Simulation summary

Q: What does r2SCAN meta-GGA give for N substituting for O (next to 1 Ru) in Ba3Ru2BiO9 (space group P-3m1) (1 in 18)?
A: The lattice parameter along the a axis is 5.843 Å, the c-axis lattice parameter is 7.244 Å, the average distance from the dopant site to its nearest neighbor is 1.722 Å and the atomic volume change ΔΩ/Ω$_{0}$ is 0.789 %.